Computed values

We ran r²SCAN on the (010) surface of TiSiGe [Fdd2] (10.8 Å film) and found that its mean distance to the nearest neighbour is 2.575 Å, its distance between the film's outermost nuclei is 8.901 Å and its shortest distance between two atoms is 2.545 Å.